Crystal, Space group, Method, Result, observed
C14H8Cl2N2O2, P2_1/c, r²SCAN+rVV10, "electron effective mass mn* (density of states) 11 mₑ; effective density of states for electrons at room temperature 9.3e+20 cm⁻³; E_CB2 − E_CB1 0.00 eV; m*_DOS,h 20 mₑ; VB effective density of states at room temperature 2.2e+21 cm⁻³; energy separation ΔE to the next valence band 0.00 eV", -
RbFeH4, C2/m, r2SCAN, "electron effective mass mn* (density of states) 7.9 mₑ; effective density of states for electrons at room temperature 5.6e+20 cm⁻³; spacing of the two lowest conduction bands in the spin channel of the CBM 0.18 eV; effective hole mass 5.5 mₑ; m*_DOS,h 9.5 mₑ; VB effective density of states at room temperature 7.4e+20 cm⁻³", -
RaCo(SO4)2, P-1, r²SCAN+U, "electron effective mass mn* (density of states) 21 mₑ; effective density of states for electrons at room temperature 2.5e+21 cm⁻³; spacing of the two lowest conduction bands in the spin channel of the CBM 0.95 eV; effective hole mass 39 mₑ; m*_DOS,h 16 mₑ; VB effective density of states at room temperature 1.5e+21 cm⁻³", -
Tl2Ac2Ti3O10, I4/mmm, r²SCAN+rVV10, "electron effective mass mn* (density of states) 1.1 mₑ; effective density of states for electrons at room temperature 3.1e+19 cm⁻³; E_CB2 − E_CB1 0.59 eV; effective hole mass 1.1 mₑ; m*_DOS,h 3.8 mₑ; VB effective density of states at room temperature 1.9e+20 cm⁻³", -
Ca2PtO4, Pbca, r2SCAN, "electron effective mass mn* (density of states) 4.4 mₑ; effective density of states for electrons at room temperature 2.3e+20 cm⁻³; E_CB2 − E_CB1 0.00 eV; effective hole mass 2.2 mₑ; m*_DOS,h 2.2 mₑ; VB effective density of states at room temperature 8e+19 cm⁻³", -
BaIn2P2, P6_3/mmc, r²SCAN+rVV10, "electron effective mass mn* (density of states) 0.64 mₑ; effective density of states for electrons at room temperature 1.3e+19 cm⁻³; E_CB2 − E_CB1 0.00 eV; effective hole mass 0.17 mₑ; m*_DOS,h 0.23 mₑ; VB effective density of states at room temperature 2.8e+18 cm⁻³", -
ZnMn11O16, C222, r²SCAN+U, "electron effective mass mn* (density of states) 2.4 mₑ; effective density of states for electrons at room temperature 9.2e+19 cm⁻³; spacing of the two lowest conduction bands in the spin channel of the CBM 0.05 eV; exchange splitting between the conduction band minima of the two spin channels 0.00 eV; effective hole mass 3.5 mₑ; m*_DOS,h 5.0 mₑ", -
SrRuO4F, C2/m, r2SCAN, "electron effective mass mn* (density of states) 8.1 mₑ; effective density of states for electrons at room temperature 5.8e+20 cm⁻³; spacing of the two lowest conduction bands in the spin channel of the CBM 0.00 eV; m*_DOS,h 28 mₑ; VB effective density of states at room temperature 3.8e+21 cm⁻³; VB1–VB2 splitting in the spin channel of the VBM 0.00 eV", -
Ba2Ru3O8, C2/m, r2SCAN, "electron effective mass mn* (density of states) 8.9 mₑ; effective density of states for electrons at room temperature 6.6e+20 cm⁻³; spacing of the two lowest conduction bands in the spin channel of the CBM 0.08 eV; effective hole mass 8.6 mₑ; m*_DOS,h 12 mₑ; VB effective density of states at room temperature 1e+21 cm⁻³", -
RbLiGa2Cl8, R-3, r²SCAN+rVV10, "electron effective mass mn* (density of states) 0.62 mₑ; effective density of states for electrons at room temperature 1.2e+19 cm⁻³; E_CB2 − E_CB1 0.48 eV; effective hole mass 10 mₑ; m*_DOS,h 21 mₑ; VB effective density of states at room temperature 2.4e+21 cm⁻³", -
HoBi(AsO4)2, I-4m2, r2SCAN, "electron effective mass mn* (density of states) 1.0 mₑ; effective density of states for electrons at room temperature 2.6e+19 cm⁻³; E_CB2 − E_CB1 1.58 eV; effective hole mass 0.73 mₑ; m*_DOS,h 1.7 mₑ; VB effective density of states at room temperature 5.7e+19 cm⁻³", -
CdS (cadmium(II) sulfide), P6_3mc, r²SCAN+rVV10, "electron effective mass mn* (density of states) 0.16 mₑ; effective density of states for electrons at room temperature 1.6e+18 cm⁻³; E_CB2 − E_CB1 1.37 eV; effective hole mass 1.2 mₑ; m*_DOS,h 2.0 mₑ; VB effective density of states at room temperature 7.1e+19 cm⁻³", CdS (phase not stated): hole mass 0.8 m_e (weighted average)
LaGaTe2, R-3m, r²SCAN+rVV10, "electron effective mass mn* (density of states) 1.4 mₑ; effective density of states for electrons at room temperature 4.1e+19 cm⁻³; E_CB2 − E_CB1 0.89 eV; effective hole mass 0.23 mₑ; m*_DOS,h 0.22 mₑ; VB effective density of states at room temperature 2.7e+18 cm⁻³", -
Na3AsS4 (sodium tetrathioarsenate), P-42_1c, r2SCAN, "electron effective mass mn* (density of states) 0.64 mₑ; effective density of states for electrons at room temperature 1.3e+19 cm⁻³; E_CB2 − E_CB1 0.89 eV; effective hole mass 1.5 mₑ; m*_DOS,h 2.3 mₑ; VB effective density of states at room temperature 8.7e+19 cm⁻³", -
Cs2ZnGeTe4, I-42m, r²SCAN+rVV10, "electron effective mass mn* (density of states) 0.43 mₑ; effective density of states for electrons at room temperature 7.1e+18 cm⁻³; E_CB2 − E_CB1 1.93 eV; effective hole mass 0.79 mₑ; m*_DOS,h 1.5 mₑ; VB effective density of states at room temperature 4.7e+19 cm⁻³", -
NdYCu2O4, P-3m1, r2SCAN, "electron effective mass mn* (density of states) 1.8 mₑ; effective density of states for electrons at room temperature 6e+19 cm⁻³; E_CB2 − E_CB1 0.56 eV; effective hole mass 3.9 mₑ; m*_DOS,h 15 mₑ; VB effective density of states at room temperature 1.4e+21 cm⁻³", -